GGA-PBE predicts that InGa$_5$AsP$_2$Sb$_3$ (space group Cm, No. 8) has a mixing enthalpy with respect to Cm InGa$_5$As$_3$Sb$_3$ and Cm InGa$_5$P$_3$Sb$_3$ of -0.472 meV atom⁻¹.